With MS0, we obtain for a (1 1 0) slab of GaAlSb2 (I-42d) (13.0 Å film) (remark: doubtful: it includes the strain energy of another functional's geometry) a surface energy of 0.6 J/m2.
With HSE12s+SOC, we obtain for substitutional titanium on the iridium site in MoIr3 (P63/mmc) (1 in 18) a density of states within about 0.4 eV of the Fermi level of 0.557 states/eV per atom.
With HSE06, we obtain for a (0 1 0) slab of Cd2HgSe2Te (Cm) (11.0 Å film) a mean distance to the nearest neighbour of 2.652 Å, a distance between the film's outermost nuclei of 9.524 Å and a shortest distance between two atoms of 2.585 Å.
Calculations on a (0 1 0) slab of Na2Cu2CrTe4 (C2/m) (4.0 Å film) with LDA (remark: doubtful: it includes the strain energy of another functional's geometry) yield a surface energy of 0.5 J/m2.